- Si-I, (Sn_Si–Ni_i) defect complex, charge +1, spin 1/2, about Cs symmetry, nucleus: Si with 4 Si at 2.36 Å, 5.9 Å from the atom with the most spin, mean of 2 alike: HSE06 (remark: sensitive to the k-mesh; the isotropic part lacks core polarization) A_iso(²⁹Si) -6.29 MHz, A_dip(²⁹Si) (A∥ = A_iso + 2A_dip) -2.13 MHz
- 4H-SiC [P63mc], B on C's site next to Mg on Si's site, 4H polytype, charge 0, spin 1/2, on the hexagonal site of Si and the quasi-cubic site of C, about C1 symmetry, nucleus: Si with 4 C at 1.86 to 1.89 Å, 1.86 Å from the atom with the most spin, the higher in isotropic coupling's size of 2 such: PBEsol on HSE06 geometries (remark: this charge is never the stable one; the isotropic part lacks core polarization) A_iso(²⁹Si) 13.8 MHz, A_dip(²⁹Si) (A∥ = A_iso + 2A_dip) -0.71 MHz
- HfSiO4 [I41/amd], Si on Hf's site next to Si on Hf's site, charge +3, spin 3/2, about C1 symmetry, nucleus: Si with 4 O at 1.60 to 1.70 Å, 1.7 Å from the atom with the most spin: PBEsol on HSE06 geometries (remark: the isotropic part lacks core polarization) A_iso(²⁹Si) 10.5 MHz, A_dip(²⁹Si) (A∥ = A_iso + 2A_dip) -0.26 MHz
- zinc-blende SiGe [F-43m], Mn on Si's site, an ordered alloy, charge 0, spin 3/2, about C3v symmetry, nucleus: Si with 4 Ge at 2.40 to 2.41 Å, 3.92 Å from the atom with the most spin, mean of 6 alike: PBEsol on HSE06 geometries (remark: may be spin-contaminated; sensitive to the k-mesh; the isotropic part lacks core polarization) A_iso(²⁹Si) -4.60 MHz, A_dip(²⁹Si) (A∥ = A_iso + 2A_dip) 0.28 MHz
- low quartz (O2Si), (Zr_Si–Zr_Si) defect complex, charge -1, spin 1/2, about C1 symmetry, nucleus: Si with 4 O at 1.58 to 1.63 Å, 5.15 Å from the atom with the most spin: r2SCAN on HSE06 geometries (remark: a lower, rearranged state exists; the isotropic part lacks core polarization) A_iso(²⁹Si) -11.1 MHz, A_dip(²⁹Si) (A∥ = A_iso + 2A_dip) -0.84 MHz
- sinoite (N2OSi2), Cr_Si defect, charge -1, spin 3/2, about C1 symmetry, nucleus: Si with 1 O at 1.62 Å and 3 N at 1.66 to 1.74 Å, 3.02 Å from the atom with the most spin: PBEsol on HSE06 geometries (remark: the isotropic part lacks core polarization) A_iso(²⁹Si) -9.04 MHz, A_dip(²⁹Si) (A∥ = A_iso + 2A_dip) -0.60 MHz
- β-N4Si3, Nb_Si defect, charge 0, spin 1/2, about Cs symmetry, nucleus: Si with 4 N at 1.73 to 1.75 Å, 4.58 Å from the atom with the most spin: HSE06 (remark: the isotropic part lacks core polarization) A_iso(²⁹Si) -9.92 MHz, A_dip(²⁹Si) (A∥ = A_iso + 2A_dip) -0.77 MHz
- wurtzite AlN [P6_3mc], (C_N–Si_Al) defect complex, charge +1, spin 1/2, about Cs symmetry, nucleus: Si with 3 N at 1.78 Å and 1 C at 1.82 Å, part of the defect, 1.82 Å from the atom with the most spin: PBEsol on HSE06 geometries (remark: the isotropic part lacks core polarization) A_iso(²⁹Si) 22.4 MHz, A_dip(²⁹Si) (A∥ = A_iso + 2A_dip) -0.36 MHz